Computed values

BaIrGa intermetallic (P63/mmc, no. 194); DFT-r2SCAN; bare plasma frequency ωpl: 3.63 eV; root-mean-square Fermi velocity: 5.88 ×10⁵ m/s; ρ·λ: 22.9 ×10⁻¹⁶ Ω m²; minimum plasma frequency: 2.94 eV; maximum Drude plasma frequency: 3.94 eV; ρλ product along the best axis: 20.7 ×10⁻¹⁶ Ω m²
V5B2S (I4/mcm, no. 140); DFT-r2SCAN; bare plasma frequency ωpl: 4.05 eV; root-mean-square Fermi velocity: 3.65 ×10⁵ m/s; ρ·λ: 11.6 ×10⁻¹⁶ Ω m²; minimum plasma frequency: 3.82 eV; maximum Drude plasma frequency: 4.47 eV; ρλ product along the best axis: 10.0 ×10⁻¹⁶ Ω m²
NiCu12Au3 (P4/mmm); DFT-r2SCAN; bare plasma frequency ωpl: 6.22 eV; root-mean-square Fermi velocity: 8.93 ×10⁵ m/s; ρ·λ: 12.0 ×10⁻¹⁶ Ω m²; minimum plasma frequency: 6.06 eV; maximum Drude plasma frequency: 6.30 eV; ρλ product along the best axis: 11.7 ×10⁻¹⁶ Ω m²
Ti3Nb2In3 (Immm); DFT-r2SCAN; bare plasma frequency ωpl: 2.42 eV; root-mean-square Fermi velocity: 2.67 ×10⁵ m/s; ρ·λ: 24.1 ×10⁻¹⁶ Ω m²; minimum plasma frequency: 1.83 eV; maximum Drude plasma frequency: 3.27 eV; ρλ product along the best axis: 13.7 ×10⁻¹⁶ Ω m²
CaRhZn intermetallic (Imma, no. 74); DFT-r2SCAN; bare plasma frequency ωpl: 3.85 eV; root-mean-square Fermi velocity: 4.66 ×10⁵ m/s; ρ·λ: 16.7 ×10⁻¹⁶ Ω m²; minimum plasma frequency: 3.06 eV; maximum Drude plasma frequency: 4.20 eV; ρλ product along the best axis: 14.5 ×10⁻¹⁶ Ω m²
Sr4Mg3Al intermetallic (P4/mmm, no. 123); DFT-r2SCAN; bare plasma frequency ωpl: 3.80 eV; root-mean-square Fermi velocity: 5.10 ×10⁵ m/s; ρ·λ: 19.1 ×10⁻¹⁶ Ω m²; minimum plasma frequency: 3.44 eV; maximum Drude plasma frequency: 3.96 eV; ρλ product along the best axis: 17.5 ×10⁻¹⁶ Ω m²
BaCa2LaCo intermetallic (P4/mmm, no. 123); DFT-r2SCAN; bare plasma frequency ωpl: 1.82 eV; root-mean-square Fermi velocity: 2.94 ×10⁵ m/s; ρ·λ: 45.7 ×10⁻¹⁶ Ω m²; minimum plasma frequency: 1.07 eV; maximum Drude plasma frequency: 2.09 eV; ρλ product along the best axis: 35.1 ×10⁻¹⁶ Ω m²
Hf3Mn2Ru intermetallic (Cmmm, no. 65); DFT-r2SCAN; bare plasma frequency ωpl: 3.29 eV; root-mean-square Fermi velocity: 3.65 ×10⁵ m/s; ρ·λ: 18.0 ×10⁻¹⁶ Ω m²; minimum plasma frequency: 2.79 eV; maximum Drude plasma frequency: 3.66 eV; ρλ product along the best axis: 14.0 ×10⁻¹⁶ Ω m²
Sc8CoNi2 intermetallic (C2/m, no. 12); DFT-r2SCAN; bare plasma frequency ωpl: 1.79 eV; root-mean-square Fermi velocity: 1.69 ×10⁵ m/s; ρ·λ: 28.3 ×10⁻¹⁶ Ω m²; minimum plasma frequency: 1.35 eV; maximum Drude plasma frequency: 2.22 eV; ρλ product along the best axis: 18.7 ×10⁻¹⁶ Ω m²
Y2Au4Zn3Al intermetallic (P-4m2, no. 115); DFT-r2SCAN; bare plasma frequency ωpl: 4.97 eV; root-mean-square Fermi velocity: 6.31 ×10⁵ m/s; ρ·λ: 13.3 ×10⁻¹⁶ Ω m²; minimum plasma frequency: 2.59 eV; maximum Drude plasma frequency: 5.80 eV; ρλ product along the best axis: 9.80 ×10⁻¹⁶ Ω m²
Y6GaAl2 (Immm); DFT-r2SCAN; bare plasma frequency ωpl: 1.13 eV; root-mean-square Fermi velocity: 1.69 ×10⁵ m/s; ρ·λ: 71.1 ×10⁻¹⁶ Ω m²; minimum plasma frequency: 1.05 eV; maximum Drude plasma frequency: 1.22 eV; ρλ product along the best axis: 60.3 ×10⁻¹⁶ Ω m²
Zr12Zn3Al intermetallic (P4/mmm, no. 123); DFT-r2SCAN; bare plasma frequency ωpl: 3.15 eV; root-mean-square Fermi velocity: 3.06 ×10⁵ m/s; ρ·λ: 16.3 ×10⁻¹⁶ Ω m²; minimum plasma frequency: 3.11 eV; maximum Drude plasma frequency: 3.23 eV; ρλ product along the best axis: 16.1 ×10⁻¹⁶ Ω m²
Ba2Ca4Ni intermetallic (I4/mmm, no. 139); DFT-r2SCAN; bare plasma frequency ωpl: 1.61 eV; root-mean-square Fermi velocity: 3.13 ×10⁵ m/s; ρ·λ: 64.0 ×10⁻¹⁶ Ω m²; minimum plasma frequency: 1.46 eV; maximum Drude plasma frequency: 1.68 eV; ρλ product along the best axis: 60.5 ×10⁻¹⁶ Ω m²
InTeS (Cmcm, no. 63); r²SCAN+rVV10; bare plasma frequency ωpl: 3.89 eV; root-mean-square Fermi velocity: 10.1 ×10⁵ m/s; ρ·λ: 38.6 ×10⁻¹⁶ Ω m²; minimum plasma frequency: 0.71 eV; maximum Drude plasma frequency: 6.31 eV; ρλ product along the best axis: 17.2 ×10⁻¹⁶ Ω m²
TiVW intermetallic (P-1, no. 2); DFT-r2SCAN; bare plasma frequency ωpl: 4.47 eV; root-mean-square Fermi velocity: 3.29 ×10⁵ m/s; ρ·λ: 8.93 ×10⁻¹⁶ Ω m²; minimum plasma frequency: 3.54 eV; maximum Drude plasma frequency: 5.30 eV; ρλ product along the best axis: 6.62 ×10⁻¹⁶ Ω m²
CoNi (I41/amd); DFT-r2SCAN; bare plasma frequency ωpl: 7.05 eV; root-mean-square Fermi velocity: 5.22 ×10⁵ m/s; ρ·λ: 6.58 ×10⁻¹⁶ Ω m²; minimum plasma frequency: 6.93 eV; maximum Drude plasma frequency: 7.27 eV; ρλ product along the best axis: 6.08 ×10⁻¹⁶ Ω m²
La2Cu3AuGa4 intermetallic (P-4m2, no. 115); DFT-r2SCAN; bare plasma frequency ωpl: 4.89 eV; root-mean-square Fermi velocity: 5.30 ×10⁵ m/s; ρ·λ: 11.9 ×10⁻¹⁶ Ω m²; minimum plasma frequency: 4.16 eV; maximum Drude plasma frequency: 5.22 eV; ρλ product along the best axis: 10.5 ×10⁻¹⁶ Ω m²
TiFeC (P-62m); DFT-r2SCAN; bare plasma frequency ωpl: 2.72 eV; root-mean-square Fermi velocity: 2.41 ×10⁵ m/s; ρ·λ: 18.1 ×10⁻¹⁶ Ω m²; minimum plasma frequency: 1.35 eV; maximum Drude plasma frequency: 4.30 eV; ρλ product along the best axis: 7.76 ×10⁻¹⁶ Ω m²
Mg2AgZn6 intermetallic (C2/m, no. 12); DFT-r2SCAN; bare plasma frequency ωpl: 6.29 eV; root-mean-square Fermi velocity: 10.5 ×10⁵ m/s; ρ·λ: 13.8 ×10⁻¹⁶ Ω m²; minimum plasma frequency: 5.67 eV; maximum Drude plasma frequency: 6.80 eV; ρλ product along the best axis: 11.9 ×10⁻¹⁶ Ω m²
Li2Ti2RhIrGa2 (P-4m2, no. 115); DFT-r2SCAN; bare plasma frequency ωpl: 3.29 eV; root-mean-square Fermi velocity: 3.02 ×10⁵ m/s; ρ·λ: 14.7 ×10⁻¹⁶ Ω m²; spin polarization P of the electric current: -65 %
Ca2AuZn4Ga3 intermetallic (P-4m2, no. 115); DFT-r2SCAN; bare plasma frequency ωpl: 5.74 eV; root-mean-square Fermi velocity: 7.90 ×10⁵ m/s; ρ·λ: 12.1 ×10⁻¹⁶ Ω m²; minimum plasma frequency: 5.12 eV; maximum Drude plasma frequency: 6.03 eV; ρλ product along the best axis: 10.7 ×10⁻¹⁶ Ω m²
SrSiH (R-3m, no. 166); DFT-r2SCAN; bare plasma frequency ωpl: 2.05 eV; root-mean-square Fermi velocity: 4.38 ×10⁵ m/s; ρ·λ: 53.2 ×10⁻¹⁶ Ω m²; minimum plasma frequency: 0.74 eV; maximum Drude plasma frequency: 2.45 eV; ρλ product along the best axis: 37.3 ×10⁻¹⁶ Ω m²
La3AgIn3Ge2 (lanthanum silver indium germanide) (P-62m, no. 189); DFT-r2SCAN; bare plasma frequency ωpl: 2.56 eV; root-mean-square Fermi velocity: 3.35 ×10⁵ m/s; ρ·λ: 27.6 ×10⁻¹⁶ Ω m²; minimum plasma frequency: 2.38 eV; maximum Drude plasma frequency: 2.65 eV; ρλ product along the best axis: 26.3 ×10⁻¹⁶ Ω m²
MgAg3 intermetallic (P63/mmc, no. 194); DFT-r2SCAN; bare plasma frequency ωpl: 7.76 eV; root-mean-square Fermi velocity: 12.5 ×10⁵ m/s; ρ·λ: 10.7 ×10⁻¹⁶ Ω m²; minimum plasma frequency: 7.34 eV; maximum Drude plasma frequency: 8.54 eV; ρλ product along the best axis: 9.11 ×10⁻¹⁶ Ω m²